Computed values

We ran PBEsol on HSE06 geometries on the C_{O}-Cu_{i} complex in quartz (silicon(IV) oxide) (P3_221) (charge +2, spin 1/2, about C1 symmetry, nucleus: Cu with 2 O at 1.86 to 1.89 Å and 1 C at 2.11 Å, part of the defect, 2.11 Å from the atom with the most spin) (remark: transition-metal guests' couplings missed their lab check; may be spin-contaminated; the orbital term is left out, and may be large) and found that its axial ⁶³Cu hyperfine coupling b (A∥ = a + 2b) is -40.1 MHz.
We ran RPBE on r2SCAN geometries on vacancy-mediated molybdenum diffusion in niobium diboride (P6/mmm) (substituting for Nb, as a complex with a vacant Nb site) (remark: not checked against measurements; activation energies built on it missed their lab check) and found that its migration barrier (within the (001) plane) is 5.44 eV, its upper bound on the migration barrier (in all three dimensions) is 7.93 eV and its top of the highest hop in which the guest moves (above the lowest guest-vacancy pair) is 4.92 eV.